{"compound": "hexagonal AlTi3N2", "space_group": "P6_3/mmc", "system": "neutral nitrogen monovacancy, N-rich limit", "method": "r²SCAN", "energy of formation [eV]": 3.75}
{"compound": "tetragonal CoPt4", "space_group": "I4/mmm", "system": "neutral platinum monovacancy, Pt-rich limit", "method": "r²SCAN", "energy of formation [eV]": 0.83}
{"compound": "Tm2AlTe", "space_group": "Cmcm", "system": "neutral Al vacancy, Al-rich", "method": "r2SCAN+rVV10", "energy of formation [eV]": 2.58}
{"compound": "BiSe2", "space_group": "C2/m", "system": "neutral Se vacancy, Se-rich", "method": "r2SCAN+D4", "energy of formation [eV]": 0.67}